1. Ag2 Al9 Fe1 Ti4 (Cmmm), intermediate pair configuration: HSE06 density of states within about 0.4 eV of the Fermi level 0.333 states/eV per atom, spin polarisation near the Fermi level 6.41 %, net spin moment of the cell 3.635 μB, largest spin moment on one atom 2.948 μB
2. Al8 Cu2 Mo1 W1 (P312): vdW-DF3-opt1 density of states within about 0.4 eV of the Fermi level 0.577 states/eV per atom
3. Sn1 Ti2 (I4/mmm): r2SCAN density of states within about 0.4 eV of the Fermi level 0.931 states/eV per atom
4. Ga2 Mg8 Pb1 Sn1 (I4/mmm): PBEsol density of states within about 0.4 eV of the Fermi level 0.340 states/eV per atom, shear modulus (Hill average) 24.88 GPa, Young's modulus (Hill average) 62.48 GPa, highest zone-centre vibration of the computed cell 247.6 cm⁻¹, energy of mixing from Mg4GaSn and Mg4GaPb in the P4/mmm structure 0.223 meV/atom, Poisson's ratio (Hill average) 0.256
5. Mg2Rh2Si (P4/mbm): r2SCAN density of states within about 0.4 eV of the Fermi level 0.383 states/eV per atom
6. B2 MnPd (Pm-3m), Pt incorporated on the Pd sublattice, 1 of 16 replaced: HSE03 density of states within about 0.4 eV of the Fermi level 0.373 states/eV per atom, net spin moment of the cell 0.000 μB, largest spin moment on one atom 4.402 μB
7. Au4 Ba3 Pd4 Pt1 (P2): HSE06 density of states within about 0.4 eV of the Fermi level 0.242 states/eV per atom
8. Co2FeSi (Fm-3m), Pb substituting for Si, 1 in 8: HISS density of states within about 0.4 eV of the Fermi level 0.112 states/eV per atom, spin polarisation near the Fermi level 91.81 %, net spin moment of the cell 48 μB, largest spin moment on one atom 3.388 μB
9. La1 Mg9 Y2 (C2/m), neutral Mg-site vacancy (site 1 of 3), 36 atoms per supercell: r2SCAN density of states within about 0.4 eV of the Fermi level 0.850 states/eV per atom
10. Ti5Ta5W2 (C2/m): rev-vdW-DF2 density of states within about 0.4 eV of the Fermi level 1.390 states/eV per atom
11. Au1 In1 La1 Sr1 (F-43m), neutral Sr-site vacancy, 32 atoms per supercell: HSE06 density of states within about 0.4 eV of the Fermi level 0.600 states/eV per atom
12. Ni1 Sn3 Sr1 (I4mm), K incorporated on the Sr sublattice, 1 of 5 replaced: r2SCAN density of states within about 0.4 eV of the Fermi level 0.357 states/eV per atom
13. Mo2 Si4 Ti1 Zr1 (Pmm2), neutral Si-site vacancy (next to 3 Mo, 6 Si, 2 Ti and 1 Zr), 32 atoms per supercell: PBEsol density of states within about 0.4 eV of the Fermi level 0.729 states/eV per atom
14. Fe3 Mn1 Ni2 (C2/m): BLYP+SOC (remark: doubtful) density of states within about 0.4 eV of the Fermi level 1.134 states/eV per atom, largest spin moment on one atom 2.124 μB, largest orbital moment on one atom, in size 0.050 μB
15. C2 Cl15 N1 Sc10 (P1): r2SCAN density of states within about 0.4 eV of the Fermi level 0.361 states/eV per atom
16. Al2 Hf6 Ru1 (P-62m): TPSS density of states within about 0.4 eV of the Fermi level 0.955 states/eV per atom
17. L12 NbRu3, Au incorporated on the Ru sublattice, 1 of 24 replaced: PBEsol density of states within about 0.4 eV of the Fermi level 1.020 states/eV per atom
18. Ti6VSb2 (P-62m): HSE12 density of states within about 0.4 eV of the Fermi level 0.596 states/eV per atom
19. La6 S1 Sn2 Te3 (P-1), Sr incorporated on the La sublattice (next to 2 S, 1 Sn and 3 Te), 1 of 18 replaced: r2SCAN density of states within about 0.4 eV of the Fermi level 0.368 states/eV per atom
20. Pt1 Ru2 Sc3 (P-3m1), neutral antisite Ru on the Sc sublattice (next to 4 Pt and 4 Ru), 36 atoms per supercell: PBEsol density of states within about 0.4 eV of the Fermi level 0.473 states/eV per atom
21. MgRuIrGe (F-43m), Li substituting for Mg, 1 in 8: r2SCAN density of states within about 0.4 eV of the Fermi level 0.463 states/eV per atom
22. Mo2 Nb1 S8 Ta1 (Pmm2), Fe incorporated on the Nb sublattice, 1 of 4 replaced: HSE06+D3(BJ) density of states within about 0.4 eV of the Fermi level 0.149 states/eV per atom
23. Yb2Pd2In (P4/mbm), Pb substituting for In, 1 in 6: r²SCAN-L (remark: doubtful) density of states within about 0.4 eV of the Fermi level 0.395 states/eV per atom
24. Hf4 Se10 Ta1 (C2/m): r²SCAN-L density of states within about 0.4 eV of the Fermi level 0.276 states/eV per atom